First-principles data

Ga1 Se1, atomically thin sheet / HSE06@PBE / calculated bandgap 2.58 eV
monoclinic Mg2 Mn1 O8 V2 (#15) / PBE+U / magnetization M 0.39 μB per atom